First-principles data

crystal  space group  functional  result
Hf2V2C3  C2/m  r²SCAN  stiffness matrix element C44 157 GPa; stiffness matrix element C55 132 GPa; stiffness matrix element C66 193 GPa; stiffness matrix element C15 40.4 GPa; stiffness matrix element C25 -20.8 GPa; stiffness matrix element C35 19.0 GPa
AgBiOSe  P4/nmm  r²SCAN  stiffness matrix element C11 139 GPa; stiffness matrix element C12 71.8 GPa; stiffness matrix element C13 53.2 GPa; stiffness matrix element C33 104 GPa; stiffness matrix element C44 25.5 GPa; stiffness matrix element C66 52.6 GPa